[rev-vdW-DF2//r²SCAN+rVV10] initially bare Si(111), with adatoms and rest atoms (2×2), after adsorbing 15.6 H per nm², 1.53 nm² cell (remark: a rebuilt layer, which a real surface needn't reach; r2SCAN+rVV10 missed its lab check on level shifts): vacuum-level shift ΔE_vac from the unmodified surface, with the slab-interior potential as reference = -0.14 eV
[rev-vdW-DF2//r²SCAN+rVV10] a rearranged form of amorphous Al2O3 with OH, after adsorbing 1.8 HCl per nm², 1.11 nm² cell (remark: a rebuilt layer, which a real surface needn't reach; one patch of a glass that a learned potential made): vacuum-level shift ΔE_vac from the unmodified surface, with the slab-interior potential as reference = 0.68 eV
[rev-vdW-DF2//r²SCAN+rVV10] hydroxylated monoclinic HfO2(001), with 7.6 bridging OH per nm², after replacing 5.7 OH per nm² by F, 1.05 nm² cell: vacuum-level shift ΔE_vac from the unmodified surface, with the slab-interior potential as reference = 0.87 eV
[r²SCAN+rVV10] α-cristobalite SiO2(101) hydroxylated with 4.9 single silanols per nm², with F in place of 2.5 OH per nm², cell area 1.63 nm²: vacuum-level shift ΔE_vac from the unmodified surface, with the slab-interior potential as reference = 0.41 eV
[r²SCAN+rVV10] hydroxylated bixbyite In2O3(111), with 3.4 bridging OH per nm², after adsorbing 3.4 HF per nm², 1.78 nm² cell (remark: a rebuilt layer, which a real surface needn't reach): vacuum-level shift ΔE_vac from the unmodified surface, with the slab-interior potential as reference = 1.58 eV